Simulation summary

We ran PET-OMat-S (machine-learned potential) on NiCoSi2 (space group #26) (+1% (001) biaxial strain, out-of-plane dimension fixed) and found that its energy relative to the unstrained cell is 2.743 meV/atom and its mean in-plane stress, positive in tension is 3.600 GPa.

When HfSn4Se10 (space group P-3m1) (+1.5% biaxial strain in the (0001) plane) is calculated with HSE06@PBE, the calculated smallest direct gap is 1.601 eV.

We ran r2SCAN meta-GGA on Rh2CrTe4 (space group #12) (biaxially strained by -1% in the (100) plane) and found that its density of states within about 0.2 eV of the Fermi level is 0.447 states/eV per atom, its spin polarisation near the Fermi level is 9.75 % and its largest spin moment on one atom is 3.431 μB.

We ran r2SCAN meta-GGA on SnTiS2Se2 (space group #12) (biaxially strained by -0.8% in the (100) plane) and found that its density of states within about 0.2 eV of the Fermi level is 0.167 states/eV per atom.

We ran TM on Au3Cu3Pt2 (space group #6) (Pm chemical order, 43% hetero-pairs) (remark: doubtful: it includes the strain energy of another functional's geometry) and found that its energy relative to the P2/m order with 67% unlike pairs is 62.22 meV/atom.

We ran SCAN on face-centered cubic Ar (1.5 GPa) and found that its mean electron mass is 0.53 electron masses. Experiment gives Ar (solid, Fm-3m) at ambient pressure an electron mass of 0.5 m_e (from Wannier series of Xe impurity, impurity exciton spectra).

When Ag4Al (space group R-3m) (on the lattice of Ag4Sn) is calculated with r2SCAN meta-GGA, the density of states within about 0.2 eV of the Fermi level is 0.286 states/eV per atom.

When Cu4Ti3Mg (space group #166) is calculated with DFT (PBEsol) (remark: without LO-TO splitting), the top optical phonon is 298 cm⁻¹.